Computed values

compound & symmetry & case & functional & average volume per atom [Å³/atom] \\
\hline
C1 In1 Ti2 & P6_3/mmc, no. 194 & pressurized to 6 GPa & DFT-PBEsol & 14 \\